Computed values

Compound	Symmetry	System	Functional	Remark	Result
low quartz (silica)	-	C(Si)–F(O), charge 0, spin 1/2, about C1 symmetry, nucleus: O with 1 C at 1.34 Å and 1 Si at 1.60 Å, 1.34 Å from the atom with the most spin	r2SCAN on HSE06 geometries	in a test radical the isotropic part was over 25% off the all-electron value	¹⁷O A_iso -49.6 MHz; A_dip(¹⁷O) (A∥ = A_iso + 2A_dip) -15.5 MHz
IGZO	P2/m, monoclinic	point defect Li(Zn), Ga and Zn ordered in rows, charge 0, spin 1/2, about C1 symmetry, nucleus: O with 1 Ga at 1.91 Å, 1 Li at 2.03 Å and 1 Zn at 2.03 Å, with the most spin	r2SCAN on HSE06 geometries	in a test radical the isotropic part was over 25% off the all-electron value	¹⁷O A_iso -93.1 MHz; A_dip(¹⁷O) (A∥ = A_iso + 2A_dip) -112 MHz
α-alumina	-	point defect Va(Al), charge +1, spin 1, about C1 symmetry, nucleus: O with 4 Al at 1.86 to 2.07 Å, 2.28 Å from the atom with the most spin	HSE06	the state is in doubt	¹⁷O A_iso -18.2 MHz; A_dip(¹⁷O) (A∥ = A_iso + 2A_dip) -12.9 MHz; e²qQ/h for ¹⁷O 3.49 MHz; nuclear quadrupole coupling asymmetry η 0.76; spin density integrated over the atom's Voronoi cell 0.149 electrons; integrated s spin density inside the atomic PAW sphere 0.006 electrons
monoclinic hafnium oxide	P2₁/c, monoclinic	point defect P(O), charge +2, spin 1/2, on the O site with 3 Hf at a mean 2.08 Å, about C1 symmetry, nucleus: O with 3 Hf at 2.03 to 2.14 Å, 2.66 Å from the atom with the most spin	HSE06	this charge is never the stable one	¹⁷O A_iso -13.0 MHz; A_dip(¹⁷O) (A∥ = A_iso + 2A_dip) -5.99 MHz; e²qQ/h for ¹⁷O -0.80 MHz; nuclear quadrupole coupling asymmetry η 0.76; spin density integrated over the atom's Voronoi cell 0.038 electrons; integrated s spin density inside the atomic PAW sphere 0.002 electrons
baddeleyite (zirconia)	-	point defect Va(O), charge -1, spin 1/2, on the O site with 4 Zr at a mean 2.21 Å, about C1 symmetry, nucleus: O with 3 Zr at 2.05 to 2.14 Å, 5.2 Å from the atom with the most spin	r2SCAN on HSE06 geometries	in a test radical the isotropic part was over 25% off the all-electron value	¹⁷O A_iso -6.42 MHz; A_dip(¹⁷O) (A∥ = A_iso + 2A_dip) -0.62 MHz
beta-gallium oxide	-	point defect Fe(Ga), charge 0, spin 5/2, on the Ga site with 6 O at a mean 2.00 Å, about Cs symmetry, nucleus: O with 3 Ga at 1.86 to 2.07 Å and 1 Fe at 2.12 Å, 2.12 Å from the atom with the most spin, mean of 2 alike	HSE06	-	¹⁷O A_iso -9.30 MHz; A_dip(¹⁷O) (A∥ = A_iso + 2A_dip) -2.61 MHz; e²qQ/h for ¹⁷O -2.62 MHz; nuclear quadrupole coupling asymmetry η 0.42; spin density integrated over the atom's Voronoi cell 0.071 electrons; integrated s spin density inside the atomic PAW sphere 0.006 electrons
sinoite (disilicon dinitride oxide)	-	Al(Si)–Hᵢ, charge +1, spin 1/2, about C1 symmetry, nucleus: O with 2 Si at 1.60 to 1.64 Å, 2.64 Å from the atom with the most spin	r2SCAN on HSE06 geometries	in a test radical the isotropic part was over 25% off the all-electron value	¹⁷O A_iso -10.3 MHz; A_dip(¹⁷O) (A∥ = A_iso + 2A_dip) -6.13 MHz
wurtzite zinc oxide	P6₃mc, hexagonal	point defect Sb(Zn), charge +2, spin 1/2, about C3v symmetry, nucleus: O with 1 Sb at 1.99 Å and 3 Zn at 2.09 Å, 1.99 Å from the atom with the most spin	PBEsol on HSE06 geometries	this charge is never the stable one	¹⁷O A_iso -86.1 MHz; A_dip(¹⁷O) (A∥ = A_iso + 2A_dip) -16.2 MHz; e²qQ/h for ¹⁷O -3.77 MHz; spin density integrated over the atom's Voronoi cell 0.105 electrons
4H-silicon carbide	-	B(C)–Oᵢ, 4H polytype, charge +2, spin 1/2, on the quasi-cubic site of C, about Cs symmetry, nucleus: O with 1 B at 1.32 Å and 2 Si at 1.80 to 1.83 Å, part of the defect, 1.32 Å from the atom with the most spin	HSE06	-	¹⁷O A_iso -14.7 MHz; A_dip(¹⁷O) (A∥ = A_iso + 2A_dip) -22.6 MHz; e²qQ/h for ¹⁷O 5.93 MHz; nuclear quadrupole coupling asymmetry η 0.86; spin density integrated over the atom's Voronoi cell 0.120 electrons; integrated s spin density inside the atomic PAW sphere 0.002 electrons
hafnium silicate	I4₁/amd, tetragonal	point defect Va(Si), charge +1, spin 3/2, about Cs symmetry, nucleus: O with 2 Hf at 2.06 to 2.12 Å and 1 O at 2.19 Å, with the most spin	PBEsol on HSE06 geometries	this charge is never the stable one; a lower, rearranged state exists; the state is in doubt; the ground state is unsure	¹⁷O A_iso -11.8 MHz; A_dip(¹⁷O) (A∥ = A_iso + 2A_dip) -37.4 MHz; e²qQ/h for ¹⁷O -12.4 MHz; spin density integrated over the atom's Voronoi cell 0.760 electrons